Calculated properties

At the ωB97M-V//ωB97X-D3(BJ) level, the gas-phase dissociative electron attachment e⁻ + InMe2(NH2) → InMe2 + NH2⁻ (remark: not checked against measurements) shows a thermochemical threshold at 0 K of 2.63 eV.

At the PBE0-D3(BJ)/SMD//B3LYP-D4 level, the Si–O bond-breaking reaction with two HF in aqueous etching of SiO2, modeled by the Si(OH)2F-OSiH3 cluster (3 extra explicit H2O, [preassociated etchant] = 1 M, associative mechanism) (remark: this method missed its lab check) shows a ΔG‡ at 25 °C (maximum rise in G from the reactants or any prior minimum) of 48.7 kJ mol⁻¹ and a log10(k_Eyring/s⁻¹) per bond at 25 °C with 1 mol/L pre-associated etchant of 4.3.